Calculated properties

Task: estimate the PBEsol result for sinoite (Si$_2$N$_2$O) (uniaxial strain ε = -1.5% along [001]).
Answer: lowest zone-center optical phonon frequency (negative if imaginary) 187.9 cm⁻¹, average lattice thermal conductivity at 300 K 77.69 W/(m K) and mean phonon thermal conductivity κ$_{ph}$ at 300 K, excluding phonon-isotope scattering 78.83 W/(m K)

Task: estimate the optB88-vdW result for ScS [P6$_3$/mmc].
Answer: lowest zone-center optical phonon frequency (negative if imaginary) 205.1 cm⁻¹

Q: What does PBEsol give for WCdBa$_2$O$_6$ [I4/m] (remark: doubtful: two programs disagree under PBEsol)?
A: The lowest zone-center optical phonon frequency (negative if imaginary) is 39.13 cm⁻¹.

Task: estimate the PET-OMat-S+D3(BJ) (machine-learned potential) result for RhRbNa$_2$Cl$_6$ [R3].
Answer: lowest zone-center optical phonon frequency (negative if imaginary) 68.29 cm⁻¹

Q: What does SG4 give for V2MoIr [Fm-3m]?
A: The lowest zone-center optical phonon frequency (negative if imaginary) is 152.0 cm⁻¹.

Task: estimate the PBEsol result for Ru$_3$NbSi$_4$ [R3] (with the lattice vectors of NbCo$_3$Si$_4$).
Answer: lowest zone-center optical phonon frequency (negative if imaginary) 172.1 cm⁻¹

Q: What does r2SCAN give for AlGa$_2$InN$_2$As$_2$ [Pm]?
A: The lowest zone-center optical phonon frequency (negative if imaginary) is 56.18 cm⁻¹.

Q: What does GFN1-xTB (tight binding) give for Al$_4$NP$_3$ [P3m1]?
A: The lowest zone-center optical phonon frequency (negative if imaginary) is 71.36 cm⁻¹.